{"formula": "Ca-Rh-Al compound Ca2Rh3Al", "sg": "R-3m", "case": "neutral Al-on-Ca antisite defect, vs. pure elements, 24 atoms/cell", "xc": "AM05", "remark": "doubtful: it includes the strain energy of another functional's geometry", "formation enthalpy [eV]": 0.29}
{"formula": "Mo4SSe5Te2", "sg": "P3m1", "case": "neutral missing Te atom (site 2 of 2), vs. pure elements, 36 atoms/cell", "xc": "DFT-LDA", "remark": "doubtful: it includes the strain energy of another functional's geometry", "formation enthalpy [eV]": 2.47}
{"formula": "Ru-Rh-Pt compound RuRh2Pt", "sg": "I-4m2", "case": "neutral Pt-on-Rh antisite defect (site 1 of 2), vs. pure elements, 32 atoms/cell", "xc": "DFT (PBEsol)", "formation enthalpy [eV]": -0.06}
{"formula": "Ta-W-Ir compound TaWIr6", "sg": "P4/mmm", "case": "neutral missing Ir atom (site 2 of 2), vs. pure elements, 32 atoms/cell", "xc": "DFT (PBEsol)", "formation enthalpy [eV]": 3.00}